Calculated properties

Task: estimate the DD-PBE0 on HSE06 geometries result for a Cr-on-Ga substitution (Cr_Ga) in GaAs (gallium arsenide) (charge -1, spin 2, about Cs symmetry, nucleus: As with 3 Ga at 2.41 to 2.44 Å and 1 Cr at 2.48 Å, 2.48 Å from the atom with the most spin) (remark: the isotropic part lacks core polarization).
Answer: isotropic hyperfine coupling to arsenic-75 -32.8 MHz and b(⁷⁵As) (anisotropic hf term, A∥ = a + 2b) -6.78 MHz